Relaxed structures from a DFT study of the reaction H(g) + NH2* → NH* + H2(g) (abstraction by a radical) at a surface Si atom on otherwise H-covered 3C-SiC(001)-2×1

They can include metastable forms and reference structures, such as a clean host or a free molecule. Learned potentials proposed many of the starting structures, and made any amorphous part.

A slab (C48H33NSi64), relaxed in r2SCAN+rVV10 with the first 48 atoms held:
146
Lattice="12.311 0 0 0 12.311 0 0 0 22.5" pbc="T T F"
H 1.539 1.739 6
H 4.617 1.739 6
H 7.694 1.739 6
H 10.772 1.739 6
H 1.539 4.416 6
H 4.617 4.416 6
H 7.694 4.416 6
H 10.772 4.416 6
H 1.539 7.895 6
H 4.617 7.895 6
H 7.694 7.895 6
H 10.772 7.895 6
H 1.539 10.572 6
H 4.617 10.572 6
H 7.694 10.572 6
H 10.772 10.572 6
Si 1.539 1.21 7.393
Si 4.617 1.21 7.393
Si 7.694 1.21 7.393
Si 10.772 1.21 7.393
Si 1.539 4.946 7.393
Si 4.617 4.946 7.393
Si 7.694 4.946 7.393
Si 10.772 4.946 7.393
Si 1.539 7.365 7.393
Si 4.617 7.365 7.393
Si 7.694 7.365 7.393
Si 10.772 7.365 7.393
Si 1.539 11.101 7.393
Si 4.617 11.101 7.393
Si 7.694 11.101 7.393
Si 10.772 11.101 7.393
C 0 1.539 8.399
C 3.078 1.539 8.399
C 6.156 1.539 8.399
C 9.233 1.539 8.399
C 0 4.617 8.399
C 3.078 4.617 8.399
C 6.156 4.617 8.399
C 9.233 4.617 8.399
C 0 7.694 8.399
C 3.078 7.694 8.399
C 6.156 7.694 8.399
C 9.233 7.694 8.399
C 0 10.772 8.399
C 3.078 10.772 8.399
C 6.156 10.772 8.399
C 9.233 10.772 8.399
Si 3.09 0 9.526
Si 6.143 0 9.526
Si 9.246 0 9.525
Si 12.3 0 9.526
Si 3.09 3.078 9.458
Si 6.143 3.078 9.458
Si 9.244 3.078 9.455
Si 12.3 3.077 9.455
Si 3.091 6.155 9.528
Si 6.143 6.155 9.529
Si 9.245 6.155 9.526
Si 12.3 6.155 9.526
Si 3.09 9.233 9.458
Si 6.143 9.233 9.458
Si 9.244 9.234 9.455
Si 12.3 9.234 9.455
C 1.54 3.078 10.534
C 7.693 3.079 10.535
C 1.54 9.233 10.534
C 7.693 9.232 10.535
C 1.539 0 10.575
C 4.617 0 10.629
C 7.695 0 10.574
C 10.773 0 10.626
C 4.616 3.081 10.591
C 10.772 3.074 10.58
C 1.54 6.156 10.577
C 4.617 6.155 10.633
C 7.694 6.155 10.577
C 10.772 6.155 10.624
C 4.616 9.23 10.591
C 10.772 9.237 10.58
Si 1.539 1.552 11.623
Si 7.696 1.551 11.621
Si 1.539 4.604 11.625
Si 7.696 4.604 11.627
Si 1.539 7.707 11.625
Si 7.696 7.707 11.627
Si 1.539 10.759 11.623
Si 7.695 10.759 11.621
Si 4.616 1.552 11.718
Si 10.773 1.551 11.714
Si 4.616 4.607 11.728
Si 10.772 4.599 11.707
Si 4.616 7.704 11.728
Si 10.773 7.712 11.707
Si 4.616 10.759 11.718
Si 10.773 10.76 11.714
C 0.013 4.604 12.748
C 9.222 4.605 12.749
C 0.013 7.707 12.748
C 9.223 7.707 12.749
C 0.02 1.545 12.758
C 3.058 1.546 12.762
C 6.177 1.544 12.758
C 9.215 1.544 12.757
C 3.055 4.613 12.77
C 6.176 4.614 12.774
C 3.055 7.698 12.77
C 6.177 7.696 12.772
C 0.019 10.766 12.758
C 3.058 10.765 12.762
C 6.177 10.767 12.759
C 9.215 10.767 12.757
Si 0.347 0 13.787
Si 2.728 0 13.789
Si 6.506 0 13.788
Si 8.888 0 13.787
Si 0.344 3.079 13.801
Si 2.725 3.078 13.807
Si 6.513 3.073 13.8
Si 8.893 3.079 13.799
Si 0.329 6.156 13.768
Si 2.689 6.156 13.797
Si 6.522 6.155 13.796
Si 8.89 6.157 13.771
Si 0.344 9.232 13.801
Si 2.726 9.233 13.808
Si 6.513 9.237 13.8
Si 8.893 9.232 13.799
H 3.437 0 15.095
H 5.796 0 15.093
H 9.596 0 15.093
H 11.948 0 15.092
H 5.8 3.05 15.106
H 3.439 3.075 15.111
H 9.606 3.078 15.103
H 11.938 3.08 15.102
H 9.598 6.156 15.079
H 11.934 6.156 15.075
H 3.44 9.237 15.111
H 9.606 9.233 15.102
H 11.937 9.231 15.101
H 5.801 9.256 15.107
H 3.262 6.156 15.158
N 5.701 6.143 15.296
H 5.58 5.291 15.82
H 5.678 6.954 15.894

A slab (C48H34NSi64, net moment 1 μB), relaxed in r2SCAN+rVV10 with the first 48 atoms held:
147
Lattice="12.311 0 0 0 12.311 0 0 0 22.5" pbc="T T F"
H 1.539 1.739 6
H 4.617 1.739 6
H 7.694 1.739 6
H 10.772 1.739 6
H 1.539 4.416 6
H 4.617 4.416 6
H 7.694 4.416 6
H 10.772 4.416 6
H 1.539 7.895 6
H 4.617 7.895 6
H 7.694 7.895 6
H 10.772 7.895 6
H 1.539 10.572 6
H 4.617 10.572 6
H 7.694 10.572 6
H 10.772 10.572 6
Si 1.539 1.21 7.393
Si 4.617 1.21 7.393
Si 7.694 1.21 7.393
Si 10.772 1.21 7.393
Si 1.539 4.946 7.393
Si 4.617 4.946 7.393
Si 7.694 4.946 7.393
Si 10.772 4.946 7.393
Si 1.539 7.365 7.393
Si 4.617 7.365 7.393
Si 7.694 7.365 7.393
Si 10.772 7.365 7.393
Si 1.539 11.101 7.393
Si 4.617 11.101 7.393
Si 7.694 11.101 7.393
Si 10.772 11.101 7.393
C 0 1.539 8.399
C 3.078 1.539 8.399
C 6.156 1.539 8.399
C 9.233 1.539 8.399
C 0 4.617 8.399
C 3.078 4.617 8.399
C 6.156 4.617 8.399
C 9.233 4.617 8.399
C 0 7.694 8.399
C 3.078 7.694 8.399
C 6.156 7.694 8.399
C 9.233 7.694 8.399
C 0 10.772 8.399
C 3.078 10.772 8.399
C 6.156 10.772 8.399
C 9.233 10.772 8.399
Si 3.091 0 9.526
Si 6.144 0 9.527
Si 9.245 0 9.526
Si 12.299 -0.001 9.526
Si 3.091 3.078 9.456
Si 6.144 3.079 9.459
Si 9.242 3.078 9.457
Si 12.3 3.076 9.454
Si 3.091 6.156 9.526
Si 6.143 6.156 9.527
Si 9.244 6.156 9.526
Si 12.299 6.156 9.524
Si 3.091 9.233 9.457
Si 6.145 9.232 9.459
Si 9.242 9.233 9.457
Si 12.3 9.234 9.455
C 1.539 3.075 10.531
C 7.693 3.083 10.542
C 1.54 9.233 10.534
C 7.693 9.229 10.539
C 4.616 0 10.627
C 7.696 0.002 10.574
C 4.617 3.08 10.589
C 10.773 3.074 10.581
C 1.539 6.155 10.574
C 4.616 6.157 10.629
C 7.692 6.158 10.578
C 10.773 6.156 10.623
C 4.617 9.231 10.589
C 10.772 9.235 10.582
C 1.54 12.309 10.575
C 10.773 12.31 10.626
Si 1.539 1.55 11.622
Si 7.695 1.553 11.627
Si 1.538 4.601 11.618
Si 7.692 4.616 11.632
Si 1.537 7.707 11.621
Si 7.691 7.701 11.637
Si 1.54 10.758 11.623
Si 7.696 10.76 11.621
Si 10.772 1.549 11.715
Si 4.617 1.551 11.718
Si 4.619 4.608 11.719
Si 10.774 4.599 11.702
Si 4.617 7.704 11.723
Si 10.772 7.709 11.709
Si 4.62 10.76 11.717
Si 10.771 10.759 11.716
C 0.015 4.604 12.748
C 0.021 1.544 12.757
C 3.057 1.544 12.759
C 6.173 1.547 12.76
C 9.218 1.543 12.758
C 3.056 4.607 12.758
C 6.17 4.623 12.775
C 9.228 4.603 12.75
C 0.015 7.703 12.752
C 3.055 7.696 12.765
C 6.17 7.697 12.781
C 9.218 7.701 12.757
C 0.02 10.765 12.758
C 3.06 10.763 12.762
C 6.179 10.769 12.752
C 9.214 10.764 12.759
Si 0.348 -0.001 13.787
Si 2.729 -0.001 13.789
Si 6.504 0.001 13.785
Si 8.887 0 13.787
Si 0.345 3.077 13.8
Si 2.728 3.076 13.803
Si 6.515 3.082 13.808
Si 8.883 3.078 13.805
Si 2.698 6.147 13.777
Si 6.504 6.147 13.825
Si 8.93 6.126 13.789
Si 0.334 6.152 13.771
Si 0.344 9.232 13.802
Si 2.725 9.231 13.804
Si 6.506 9.244 13.809
Si 8.887 9.232 13.806
H 7.736 5.126 14.7
H 3.437 0 15.095
H 11.949 -0.001 15.093
H 3.448 3.079 15.103
H 5.816 3.068 15.119
H 9.592 3.077 15.109
H 11.937 3.081 15.1
H 3.326 6.128 15.12
H 9.648 6.235 15.081
H 11.946 6.151 15.082
H 3.439 9.22 15.109
H 9.602 9.235 15.107
H 11.94 9.228 15.104
H 5.783 9.314 15.102
H 5.795 12.306 15.091
H 9.593 12.309 15.093
N 5.888 6.443 15.386
H 5.095 7.048 15.53
H 6.001 5.78 16.136

A slab (C48H32NSi64, net moment 1 μB), relaxed in r2SCAN+rVV10 with the first 48 atoms held:
145
Lattice="12.311 0 0 0 12.311 0 0 0 22.5" pbc="T T F"
H 1.539 1.739 6
H 4.617 1.739 6
H 7.694 1.739 6
H 10.772 1.739 6
H 1.539 4.416 6
H 4.617 4.416 6
H 7.694 4.416 6
H 10.772 4.416 6
H 1.539 7.895 6
H 4.617 7.895 6
H 7.694 7.895 6
H 10.772 7.895 6
H 1.539 10.572 6
H 4.617 10.572 6
H 7.694 10.572 6
H 10.772 10.572 6
Si 1.539 1.21 7.393
Si 4.617 1.21 7.393
Si 7.694 1.21 7.393
Si 10.772 1.21 7.393
Si 1.539 4.946 7.393
Si 4.617 4.946 7.393
Si 7.694 4.946 7.393
Si 10.772 4.946 7.393
Si 1.539 7.365 7.393
Si 4.617 7.365 7.393
Si 7.694 7.365 7.393
Si 10.772 7.365 7.393
Si 1.539 11.101 7.393
Si 4.617 11.101 7.393
Si 7.694 11.101 7.393
Si 10.772 11.101 7.393
C 0 1.539 8.399
C 3.078 1.539 8.399
C 6.156 1.539 8.399
C 9.233 1.539 8.399
C 0 4.617 8.399
C 3.078 4.617 8.399
C 6.156 4.617 8.399
C 9.233 4.617 8.399
C 0 7.694 8.399
C 3.078 7.694 8.399
C 6.156 7.694 8.399
C 9.233 7.694 8.399
C 0 10.772 8.399
C 3.078 10.772 8.399
C 6.156 10.772 8.399
C 9.233 10.772 8.399
Si 3.09 0 9.527
Si 6.144 0 9.527
Si 9.246 0 9.527
Si 12.299 0 9.527
Si 3.089 3.078 9.456
Si 6.144 3.078 9.456
Si 9.244 3.078 9.456
Si 12.3 3.078 9.456
Si 3.09 6.156 9.526
Si 6.143 6.156 9.526
Si 9.245 6.156 9.526
Si 12.299 6.156 9.526
Si 3.09 9.233 9.457
Si 6.144 9.233 9.457
Si 9.244 9.233 9.457
Si 12.3 9.233 9.457
C 1.539 3.078 10.534
C 7.694 3.079 10.534
C 1.539 9.233 10.534
C 7.695 9.232 10.534
C 1.539 0 10.576
C 4.616 0 10.627
C 7.696 0 10.574
C 10.772 0 10.628
C 4.616 3.077 10.585
C 10.772 3.078 10.587
C 1.539 6.156 10.575
C 4.616 6.156 10.627
C 7.695 6.157 10.576
C 10.771 6.156 10.629
C 4.617 9.233 10.586
C 10.772 9.233 10.588
Si 1.539 1.551 11.623
Si 7.694 1.552 11.622
Si 1.54 4.604 11.623
Si 7.692 4.606 11.623
Si 1.54 7.707 11.624
Si 7.691 7.708 11.626
Si 1.54 10.759 11.625
Si 7.694 10.759 11.623
Si 4.616 1.551 11.716
Si 10.772 1.551 11.718
Si 4.615 4.604 11.714
Si 10.776 4.604 11.716
Si 4.617 7.707 11.717
Si 10.775 7.708 11.718
Si 4.619 10.759 11.717
Si 10.772 10.759 11.72
C 0.02 1.545 12.76
C 3.058 1.545 12.759
C 6.175 1.545 12.756
C 9.213 1.545 12.759
C 0.021 4.611 12.76
C 3.058 4.61 12.757
C 6.173 4.611 12.758
C 9.213 4.608 12.761
C 0.021 7.7 12.761
C 3.058 7.7 12.759
C 6.175 7.702 12.763
C 9.212 7.705 12.764
C 0.021 10.765 12.76
C 3.059 10.765 12.76
C 6.178 10.764 12.753
C 9.212 10.765 12.76
Si 0.349 -0.001 13.79
Si 2.731 -0.001 13.789
Si 8.883 -0.001 13.789
Si 0.349 3.077 13.805
Si 2.731 3.078 13.803
Si 6.502 3.076 13.801
Si 8.884 3.074 13.807
Si 0.352 6.155 13.791
Si 2.739 6.155 13.791
Si 6.475 6.159 13.791
Si 8.909 6.155 13.78
Si 0.351 9.234 13.807
Si 2.733 9.232 13.808
Si 6.494 9.237 13.819
Si 8.878 9.238 13.814
Si 6.502 12.308 13.785
H 3.439 0.001 15.095
H 5.791 -0.001 15.089
H 9.592 0.001 15.094
H 11.95 0 15.095
H 3.446 3.081 15.105
H 5.785 3.062 15.102
H 9.599 3.078 15.108
H 11.944 3.078 15.106
H 3.471 6.154 15.086
H 9.574 6.151 15.105
H 11.949 6.155 15.094
H 3.447 9.229 15.109
H 9.603 9.236 15.109
H 11.943 9.232 15.106
H 5.767 9.292 15.105
N 5.979 6.341 15.395
H 5.886 5.502 15.966
